First-principles data

crystal & system & method & remark & thermochemical onset at 0 K [eV] \\
\hline
gas-phase DEA reaction CH3F + e⁻ → CH2F + H⁻ & - & B2GP-PLYP-D3(BJ)//ωB97X-D3(BJ) & not checked against measurements & 3.69 \\
the gas-phase dissociative electron attachment e⁻ + Ru(allyl)I(CO)2 → RuI(CO)2 + allyl⁻ & - & r2SCAN-D4//ωB97X-D3(BJ) & not checked against measurements & 1.99 \\
gas-phase ion-pair formation e⁻ + ZrCpH → ZrCp⁺ + H⁻ + e⁻ & - & B2GP-PLYP-D3(BJ)//ωB97X-D3(BJ) & not checked against measurements & 8.06 \\
gas-phase dissociative ionization e⁻ + Te(tBu) → Te⁺ + tBu + 2 e⁻ & - & CCSD(T)//ωB97X-D3(BJ) & not checked against measurements & 10.86 \\
gas-phase dissociative electron attachment e⁻ + CF2=CH → CF2⁻ + CH & parent molecule: 2,2-difluorovinyl radical & PBE0-D3(BJ)//ωB97X-D3(BJ) & not checked against measurements & 4.98 \\
gas-phase SeCl⁺ production via e⁻ + SeCl(NH2) → SeCl⁺ + NH2 + 2e⁻ & - & r2SCAN-D4//ωB97X-D3(BJ) & not checked against measurements & 11.73 \\
the gas-phase dissociative electron attachment e⁻ + WF5(NEtMe) → WF5 + NEtMe⁻ & - & PBE0-D3(BJ)//ωB97X-D3(BJ) & not checked against measurements & 2.54 \\
gas-phase dissociative electron attachment e⁻ + NEtMe2 → CH3N(CH2)CH2CH3⁻ + H & parent molecule: ethyldimethylamine & B2GP-PLYP-D3(BJ)//ωB97X-D3(BJ) & not checked against measurements & 4.18 \\
electron-induced dipolar dissociation of gaseous SbO2F into O⁻ and SbOF⁺ & - & r2SCAN-D4//ωB97X-D3(BJ) & not checked against measurements & 11.02 \\
gas-phase dissociative ionization e⁻ + InH2(NMe2) → InH(NMe2)⁺ + H + 2 e⁻ & - & PBE0-D3(BJ)//ωB97X-D3(BJ) & not checked against measurements & 9.41 \\
gas-phase ion-pair formation e⁻ + CF3CH=CHF → CF3CCHF⁺ (rearranged) + H⁻ + e⁻ & parent molecule: (E)-1,3,3,3-tetrafluoropropene & ωB97M-V//ωB97X-D3(BJ) & not checked against measurements & 11.90 \\
the gas-phase ion-pair formation e⁻ + GeH3(NH2) → GeH3⁺ + NH2⁻ + e⁻ & - & r2SCAN-D4//ωB97X-D3(BJ) & not checked against measurements & 10.93 \\
gas-phase negative ion formation via e⁻ + RhF3 → RhF2⁻ + F & - & B2GP-PLYP-D3(BJ)//ωB97X-D3(BJ) & not checked against measurements & -0.17 \\
gas-phase dissociative electron attachment e⁻ + Hf(MeCp)(NMe2) → Hf(MeCp) + NMe2⁻ & - & r2SCAN-D4//ωB97X-D3(BJ) & not checked against measurements; a ground state's spin is unsure & 3.34 \\
gas-phase dissociative electron attachment e⁻ + SiH3Et → SiH3 + C2H5⁻ & - & r2SCAN-D4//ωB97X-D3(BJ) & not checked against measurements & 3.67 \\
the gas-phase dissociative electron attachment e⁻ + TiClBr → TiBr + Cl⁻ & - & B2GP-PLYP-D3(BJ)//ωB97X-D3(BJ) & not checked against measurements & 1.55 \\
gas-phase DEA reaction TiH3Cl + e⁻ → TiH2Cl + H⁻ & - & CCSD(T)//ωB97X-D3(BJ) & not checked against measurements & 1.64 \\
the gas-phase dissociative electron attachment e⁻ + AsO2Cl → AsOCl + O⁻ & - & CCSD(T)//ωB97X-D3(BJ) & not checked against measurements & 1.50 \\
the gas-phase dissociative ionization e⁻ + MoO2ClBr → MoO2Br + Cl⁺ + 2 e⁻ & - & PBE0-D3(BJ)//ωB97X-D3(BJ) & not checked against measurements & 17.19 \\
gas-phase dipolar dissociation e⁻ + W(CO)3(PH3) → W(CO)2(PH3)⁻ + CO⁺ + e⁻ & - & B2GP-PLYP-D3(BJ)//ωB97X-D3(BJ) & not checked against measurements & 14.97 \\
the gas-phase dissociative ionization e⁻ + RuClBr2 → RuBr2 + Cl⁺ + 2 e⁻ & - & B2GP-PLYP-D3(BJ)//ωB97X-D3(BJ) & not checked against measurements & 15.46 \\
dissociative ionization of gaseous NbF2 into NbF + F⁺ + 2 e⁻ by electron impact & - & r2SCAN-D4//ωB97X-D3(BJ) & not checked against measurements & 24.10 \\
the gas-phase dissociative electron attachment e⁻ + OsOCl3 → OsOCl2⁻ + Cl & - & B2GP-PLYP-D3(BJ)//ωB97X-D3(BJ) & not checked against measurements & 0.27 \\
dissociative ionization of gaseous CH2CN into CH2C + N⁺ + 2 e⁻ by electron impact & parent molecule: cyanomethyl radical & PBE0-D3(BJ)//ωB97X-D3(BJ) & not checked against measurements & 21.39 \\